r²SCAN predicts that Ga2IrNi2PtTi2 (P-4m2) has a ρ of 11.18 g cm⁻³, a ⟨d_NN⟩ of 2.611 Å, a cell length a of 4.371 Å, a length of lattice vector c of 5.751 Å and an average distance from the Ga site to its 8 nearest neighbors of 2.616 Å.